DFT results

[scalar-relativistic MP2] an isolated pair of neutral Li and N atoms, lowest electronic state found, relative to the separate atoms (remark: not checked against measurements): interaction energy ΔE_int at 1.2 Å = 2.239 eV, interaction energy ΔE_int at 1.3 Å = 0.655 eV, interaction energy ΔE_int at 1.4 Å = -0.305 eV, interaction energy ΔE_int at 1.5 Å = -0.847 eV